When MnF<sub>3</sub> [Pm-3m, #221] is calculated with PBEsol+DMFT, the max. long-lived d moment (PM state) is 3.900 μ_B and the largest unscreened (instantaneous) d-shell local moment is 3.952 μ_B.